Computed values

DFT (r2SCAN) gives Cl substituting for Si at the (101) twin boundary in MnP-type NiSi (0.99 solute atoms per nm²) (remark: not checked against measurements; a lower structure may exist) a segregation energy from the same sort of site in bulk NiSi (negative if bound) (most stable site) of -0.63 eV.